Computed values

Within r²SCAN+rVV10, the band of the O-C stretch of CH3 bonded to O (the lower in wavenumber of 2 such; one mode per cell) at the reacting site after the step O-Hf(OMe)3* + H2O → O-Hf(OH)(OMe)2* + MeOH (earlier: Hf(OMe)4 monomer binds at O-H and loses OMe as MeOH) on (101) surface of α-cristobalite SiO2 with 4.9 Q³ silanols/nm² (computational cell 1.6 nm² in area) (remark: not checked against measurements; the product may have lower forms) is found to have an infrared intensity (per cell, field normal to the surface) of 51 km/mol.